DFT results

Calculations on a substitutional Pd atom (Pd_Ni) in nickel with RPBE (remark: this method missed its lab check) yield an isotropic principal value of the elastic dipole (positive if it expands the crystal) of 5.9 eV. With DD-r2SCAN, we obtain for a substitutional S atom (S_C) in diamond (carbon) (most stable configuration of each charge state) an isotropic principal value of the elastic dipole (positive if it expands the crystal) (charge +2, Fermi level at the valence band top) of 22.3 eV. With DFT (r2SCAN), we obtain for a N-for-C substitution (N_C) in rock-salt titanium monocarbide (remark: not checked against measurements) an isotropic principal value of the elastic dipole (positive if it expands the crystal) of -2.4 eV. With DFT (r2SCAN), we obtain for interstitial Ga in zinc-blende GaP (F-43m) (in its lowest form at each charge) (remark: not checked against measurements) an isotropic principal value of the elastic dipole (positive if it expands the crystal) (charge +1, Fermi level at the valence band top) of 10.5 eV. With DFT (PBEsol), we obtain for Ga on Mo's site in Mo (Im-3m) (remark: this method missed its lab check) an isotropic principal value of the elastic dipole (positive if it expands the crystal) of -2.3 eV. Calculations on a substitutional Ir atom (Ir_Al) in aluminum with RPBE (remark: the same calculation in PBEsol missed its lab check) yield an isotropic principal value of the elastic dipole (positive if it expands the crystal) of -4.9 eV. With DD-r2SCAN, we obtain for a substitutional As atom (As_Si) in silicon (most stable configuration of each charge state) an isotropic principal value of the elastic dipole (positive if it expands the crystal) (charge +1, Fermi level at the valence band top) of 1.4 eV. With DFT (PBEsol), we obtain for a substitutional Mg atom (Mg_Cu) in copper (remark: this method missed its lab check) an isotropic principal value of the elastic dipole (positive if it expands the crystal) of 5.6 eV. Calculations on a vacancy of O in MgO (Fm-3m) (in its lowest form at each charge) with hybrid DFT (HSE06) (remark: the supercell may bias an open shell's anisotropy; not checked against measurements) yield an isotropic principal value of the elastic dipole (positive if it expands the crystal) (charge +1, Fermi level at the valence band top) of 2.7 eV. With DFT (r2SCAN), we obtain for interstitial F in rock-salt TiN (Fm-3m) (in the lowest form on its migration path) (remark: not checked against measurements) an isotropic principal value of the elastic dipole (positive if it expands the crystal) of 23.2 eV. With hybrid DFT (HSE06), we obtain for Co on Al's site in zinc-blende AlAs (F-43m) (in its lowest form at each charge) (remark: not checked against measurements) an isotropic principal value of the elastic dipole (positive if it expands the crystal) (charge -1, Fermi level at the valence band top) of -0.1 eV. With DD-r2SCAN, we obtain for a Sn-for-As substitution (Sn_As) in gallium(III) arsenide (most stable configuration of each charge state) an isotropic principal value of the elastic dipole (positive if it expands the crystal) (charge -1, Fermi level at the valence band top) of 6.0 eV. With hybrid DFT (HSE06), we obtain for a substitutional N atom (N_Ge) in germanium (most stable configuration of each charge state) an isotropic principal value of the elastic dipole (positive if it expands the crystal) (charge +1, Fermi level at the valence band top) of -11.4 eV. Calculations on a substitutional Ni atom (Ni_Ag) in elemental silver with DFT (PBEsol) (remark: this method missed its lab check) yield an isotropic principal value of the elastic dipole (positive if it expands the crystal) of -4.7 eV. Calculations on a substitutional Hf atom (Hf_Au) in gold with DFT (PBEsol) (remark: this method missed its lab check) yield an isotropic principal value of the elastic dipole (positive if it expands the crystal) of 3.2 eV. Calculations on a vacancy of Rh in Rh (Fm-3m) (in the lowest form on its migration path) with DFT (PBEsol) (remark: this method missed its lab check) yield an isotropic principal value of the elastic dipole (positive if it expands the crystal) of -8.9 eV. Calculations on Cu on Ni's site in B2 NiAl (Pm-3m) with RPBE (remark: not checked against measurements) yield an isotropic principal value of the elastic dipole (positive if it expands the crystal) of 2.1 eV. Calculations on a Pt-for-Ru substitution (Pt_Ru) in B2 ruthenium aluminide with DFT (PBEsol) (remark: not checked against measurements) yield an isotropic principal value of the elastic dipole (positive if it expands the crystal) of 1.3 eV. With DFT (PBEsol), we obtain for a substitutional Sn atom (Sn_Fe) in bcc iron (remark: the same calculation in RPBE missed its lab check) an isotropic principal value of the elastic dipole (positive if it expands the crystal) of 12.2 eV. Calculations on a substitutional Cu atom (Cu_Ta) in tantalum metal (No. 229) with RPBE (remark: the same calculation in PBEsol missed its lab check) yield an isotropic principal value of the elastic dipole (positive if it expands the crystal) of -5.9 eV. With DFT (r2SCAN), we obtain for a substitutional Li atom (Li_W) in tungsten (remark: the same calculation in PBEsol missed its lab check) an isotropic principal value of the elastic dipole (positive if it expands the crystal) of -5.9 eV. Calculations on a substitutional Mo atom (Mo_Co) in cobalt (No. 225) with RPBE (remark: this method missed its lab check) yield an isotropic principal value of the elastic dipole (positive if it expands the crystal) of 5.2 eV. With DFT (r2SCAN), we obtain for Si on Nb's site in Nb (Im-3m) (remark: the same calculation in PBEsol missed its lab check) an isotropic principal value of the elastic dipole (positive if it expands the crystal) of -6.4 eV. Calculations on a Co-for-B substitution (Co_B) in boron nitride (No. 216) (most stable configuration of each charge state) with hybrid DFT (HSE06) (remark: not checked against measurements) yield an isotropic principal value of the elastic dipole (positive if it expands the crystal) (charge -1, Fermi level at the valence band top) of 24.8 eV. Calculations on a substitutional Re atom (Re_Ir) in iridium with RPBE (remark: the same calculation in PBEsol missed its lab check) yield an isotropic principal value of the elastic dipole (positive if it expands the crystal) of 0.5 eV. Calculations on Cu in an interstitial position (Cu_i) in fluorite calcium fluoride (lowest-energy structure on the migration pathway) with hybrid DFT (HSE06) (remark: not checked against measurements) yield an isotropic principal value of the elastic dipole (positive if it expands the crystal) (charge +1, Fermi level at the valence band top) of 4.5 eV. Calculations on a Sc-for-Zr substitution (Sc_Zr) in B1 zirconium mononitride with RPBE (remark: not checked against measurements) yield an isotropic principal value of the elastic dipole (positive if it expands the crystal) of -1.9 eV. With RPBE, we obtain for a substitutional Ni atom (Ni_Pt) in platinum (remark: the same calculation in PBEsol missed its lab check) an isotropic principal value of the elastic dipole (positive if it expands the crystal) of -5.4 eV. With DFT (r2SCAN), we obtain for a Cd-for-Ni substitution (Cd_Ni) in nickel disilicide (No. 225) (remark: not checked against measurements) an isotropic principal value of the elastic dipole (positive if it expands the crystal) of 23.0 eV. With DD-r2SCAN, we obtain for Os on Si's site in zinc-blende SiGe (F-43m) (an ordered alloy, in its lowest form at each charge) (remark: the same atoms are lower as another defect; not checked against measurements) an isotropic principal value of the elastic dipole (positive if it expands the crystal) (charge 0) of 0.2 eV. Calculations on Mg in an interstitial position (Mg_i) in 3C-silicon carbide (lowest-energy structure on the migration pathway) with DFT (PBEsol) (remark: not checked against measurements) yield an isotropic principal value of the elastic dipole (positive if it expands the crystal) (charge +2, Fermi level at the valence band top) of 18.8 eV.